DFT results

| compound | system | theory | remark | result |
|---|---|---|---|---|
| SiH3Cl* → SiH2Cl* + H* step on Co/Si-terminated CoSi(100) carrying 3.2 preadsorbed N,N'-dimethylacetamidinate (Me-amd) ligands per nm² | 1.56 nm² cell, Me-amd: N,N'-dimethylacetamidinate | harmonic transition-state theory on RPBE//rev-vdW-DF2 | the surface itself rearranges; the layer rearranges into a higher form than its reference, and a lower one may exist; it may split as it lands; the layer has a lower arrangement that the search missed; the reactant is unbound in this method, so this means little | lg(k_fwd/s⁻¹) at 200 °C 11.1; lg(k_fwd/s⁻¹) at 300 °C 11.5; lg(k_fwd/s⁻¹) at 400 °C 11.8 |
| dissociation of adsorbed C2H5 into adsorbed C2H4 and H on Rh(100) | - | harmonic transition-state theory on r2SCAN+rVV10//rev-vdW-DF2 | the same calculation in rev-vdW-DF2 missed its lab check on barriers | lg(k_fwd/s⁻¹) at 200 °C 11.3; lg(k_fwd/s⁻¹) at 300 °C 11.6; lg(k_fwd/s⁻¹) at 400 °C 11.8; common logarithm of the rate constant of the back reaction in s⁻¹ per site, at 300 °C and unit coverages 6.6 |
| H elimination from adsorbed RuH2(PF3)4 to adsorbed RuH(PF3)4 on Al-terminated RuAl(100) already carrying 13.6 H/nm² | 1.61 nm² cell | harmonic transition-state theory on rev-vdW-DF2 | this method missed its lab check on clean surfaces' barriers; an adsorbed state may be short-lived; it may split as it lands; only an estimate, as no saddle converged; may be too fast, as any rise to the separated fragments isn't counted | lg(k_fwd/s⁻¹) at 200 °C 12.3; lg(k_fwd/s⁻¹) at 300 °C 12.3; lg(k_fwd/s⁻¹) at 400 °C 12.4 |
| the reaction IrCl3* → IrCl2* + Cl* on Ir(111) precovered with 21.3 B per nm² | 1.03 nm² cell | harmonic transition-state theory on optB88-vdW//rev-vdW-DF2 | the same calculation in rev-vdW-DF2 missed its lab check on clean surfaces' barriers; the surface itself rearranges; it may split as it lands; the barrier may be too high, as the path starts above the reactants' lowest state; the saddle has no imaginary mode on a rigid slab; the search may have missed a lower arrangement of the layer; may be too fast, as any rise to the separated fragments isn't counted | lg(k_fwd/s⁻¹) at 200 °C 9.4; lg(k_fwd/s⁻¹) at 300 °C 9.9; lg(k_fwd/s⁻¹) at 400 °C 10.3 |